Simulation summary

According to TM, tetragonal LaMoGeN (space group P4/nmm) has an average DOS within approximately ±0.2 eV of the Fermi level of 0.401 states/eV per atom.